Calculated properties

RPBE//rev-vdW-DF2 predicts that SiBr2N(CH3)2(ads) → N(CH3)2(ads) + SiBr2(ads) on Si-terminated t-MoSi2(112) has a barrier height from the adsorbed reactant to the transition state of 0.17 eV.
r²SCAN predicts that anion-doped polar o-HfO2 with 3.12% of the anion sites occupied by N and 1.56% of the O sites vacant as charge compensation (stress-free, Hf32O61N2 cell, uniform polarization reversal with oxygen crossing the cation planes, through Pbcm) (remark: the same calculation in r2SCAN+rVV10 missed its lab check; real films switch at far lower fields) has a homogeneous-switching coercive field from the path's steepest slope, forward of 20.8 MV/cm and an Ec,int from the path's maximum slope, backward direction of 19.9 MV/cm.
r2SCAN+rVV10//rev-vdW-DF2 gives the splitting of surface-bound SiH3OC(CH3)(CHC(CH3)(O)) into surface-bound SiH2OC(CH3)(CHC(CH3)(O)) and one H adatom on the CsCl-type RuSi(110) slab terminated by Ru and Si (remark: the same calculation in rev-vdW-DF2 missed its lab check; it probably has a faster way to split) a transition-state energy referenced to the vapor-phase reactant of -2.06 eV.
rev-vdW-DF2 predicts that Ni on W(110) in pseudomorphic registry (remark: the same calculation in r2SCAN+rVV10 missed its lab check on wetting; the program warned about an electronic state) has a cohesive energy per atom of the first monolayer on the substrate, including film–substrate bonding, vs. free atoms (positive = bound) of 5.31 eV.
LAK ΔSCF on r2SCAN geometries gives a metal with a share of the trapped electrons at interstitial H (charge -1; with two electrons trapped on metals) in amorphous In-Ga-Zn-O (In:Ga:Zn = 3:1:1) (remark: not checked against measurements; a learned potential made the glass; most sites may ionize in a larger cell; some sites include a lasting rearrangement of the glass; most sites are probably less stable than at charge +1) a 1σ of the Ga 2p CLS (N = 5 sites with Ga as that atom) of 0.26 eV.
r2SCAN+rVV10//rev-vdW-DF2 predicts that CH3CHCHC adsorbed on Al-terminated RuAl(100) (remark: the same calculation in rev-vdW-DF2 missed its lab check) has a formation energy ΔEf with respect to gaseous CH4 and H2 of 4.84 eV.
ωB97M-V without VV10//ωB97X-D3(BJ) predicts that gaseous ClF5 (name: chlorine pentafluoride) has a total dipole moment of 0.59 D.
harmonic transition-state theory on r2SCAN+rVV10//rev-vdW-DF2 predicts that the elementary step CH3C* + * → CH3* + C* on Cu(111) (remark: the same calculation in rev-vdW-DF2 missed its lab check on barriers) has a log10(k1/s⁻¹), forward step, T = 200 °C of -11.2, a log10(k1/s⁻¹), forward step, T = 300 °C of -6.9, a log10(k1/s⁻¹), forward step, T = 400 °C of -4.0 and a log10 kb (s⁻¹ per site, unit coverages) at 300 °C of 7.1.
rev-vdW-DF2 predicts that the dissociation of adsorbed PH2 into adsorbed PH and H on the Ni/Si-terminated NiSi(111) surface (remark: this method missed its lab check; the surface itself rearranges) has a barrier height from the adsorbed reactant to the transition state of 0.27 eV.
CCSD(T)//ωB97X-D3(BJ) gives the gas-phase dissociative electron attachment e⁻ + SnMeCl3 → SnMeCl2 + Cl⁻ (remark: not checked against measurements) an Eth (thermochemical, 0 K) of 0.29 eV.
r²SCAN gives AlN (aluminum nitride) [P6_3mc] (wurtzite structure, in biaxial tension in (10-10), equal strains in the plane, free along its normal) (remark: on a k-mesh that may miss the band edges) a calculated band-gap energy under 0% equibiaxial strain of 4.93 eV, a calculated band-gap energy under 0.8% equibiaxial strain of 4.86 eV, a calculated band-gap energy under 2% equibiaxial strain of 4.72 eV, a calculated band-gap energy under 4% equibiaxial strain of 4.28 eV, a calculated band-gap energy under 6% equibiaxial strain of 3.84 eV and a calculated band-gap energy under 8% equibiaxial strain of 3.42 eV.
HSE predicts that an oxygen divacancy (V_O–V_O) in sinoite (N2OSi2) (charge -1, spin 1/2, about Cs symmetry, nucleus: N with 3 Si at 1.72 to 1.76 Å, 1.76 Å from the atom with the most spin, mean of 2 alike) has a principal component of A(¹⁴N) with the smallest absolute value of 13.0 MHz, a principal component of A(¹⁴N) with the second-largest magnitude of 13.2 MHz, a largest-magnitude principal value of the ¹⁴N hyperfine tensor of 15.6 MHz and a core-polarization correction to the ¹⁴N Fermi-contact hyperfine coupling of -0.10 MHz.
LAK predicts that La3Al intermetallic [Pm-3m] (r2SCAN structure) (remark: the lattice has imaginary phonons at 295 K in one or more functionals) has a ρλ at constant λ of 12.0 ×10⁻¹⁶ Ω m².
PBE0-D3(BJ)/SMD//B3LYP-D4 with 12 explicit outer waters predicts that the conversion of aqueous [Au(H2O)2]⁺ and C3H3N2⁻ into dissolved [Au(C3H4N2)(OH)] plus H2O (ligand, in any protonation state: imidazole) (remark: the same calculation in ωB97M-V/SMD missed its lab check; the method's mean absolute error on like measurements is 2.2 log units) has a base-10 logarithm of the binding constant K at 25 °C of 19.3.
r2SCAN+rVV10 gives the etch step COF2(g) → COF (on 1 O and 1 Ti) + F (on 1 Ti) (COF2 breaking its C-F bond) on clean anatase TiO2(101) surface (1.16 nm² cell) (remark: the saddle covers only a later part of the step; so low a frequency is only rough) a TS imag. freq. (lower limit) of 120 cm⁻¹.
BEEF-vdW on rev-vdW-DF2 geometries gives an ordered monolayer of the alcohol C4H10O (R-OH → RO* + H*, R = butyl, H* on a surface anion) on bare monoclinic HfO2(001) (remark: not checked against measurements; a small difference, which magnifies errors) a ΔE per added molecule (2.53 → 3.79 molecules/nm², ΔE < 0 favorable) of -1.2 eV.